Compound & Space group & System & Theory & Remark & Result \\
\hline
4H-SiC & P63mc & As on Si's site next to a vacancy of Si, 4H polytype, charge -1, spin 1, on the quasi-cubic site of Si and the quasi-cubic site of Si, about C1 symmetry, nucleus: Si with 4 C at 1.83 to 1.90 Å, 1.83 Å from the atom with the most spin, the higher in isotropic coupling's size of 2 such & HSE & - & Voronoi atomic spin population ρ 0.006 electrons; PAW-sphere s spin population of the atom -0.004 electrons; p contribution to the site's PAW-sphere spin magnetisation -0.008 electrons; d contribution to the site's PAW-sphere spin magnetisation 0.011 electrons \\
diamond cubic Si & Fd-3m & interstitial B, charge 0, spin 1/2, about Cs symmetry, nucleus: Si with 4 Si at 2.33 to 2.36 Å, 3.26 Å from the atom with the most spin & HSE & this charge is never the stable one & Voronoi atomic spin population ρ 0.142 electrons; PAW-sphere s spin population of the atom 0.009 electrons; p contribution to the site's PAW-sphere spin magnetisation 0.055 electrons; d contribution to the site's PAW-sphere spin magnetisation 0.001 electrons \\
α-quartz silica & - & gold-for-silicon substitution (Au(Si)), charge 0, spin 1/2, about C1 symmetry, nucleus: Si with 4 O at 1.60 to 1.65 Å, 4.81 Å from the atom with the most spin & HSE & - & Voronoi atomic spin population ρ -0.002 electrons; PAW-sphere s spin population of the atom -0.002 electrons; p contribution to the site's PAW-sphere spin magnetisation -0.004 electrons; d contribution to the site's PAW-sphere spin magnetisation 0.001 electrons \\
β-silicon nitride & P6₃/m & phosphorus-for-silicon substitution paired with a phosphorus-for-silicon substitution (P(Si)–P(Si)), charge -1, spin 1/2, about C1 symmetry, nucleus: Si with 4 N at 1.73 to 1.76 Å, 2.99 Å from the atom with the most spin & r2SCAN on HSE06 geometries & this charge is never the stable one & Voronoi atomic spin population ρ 0.008 electrons \\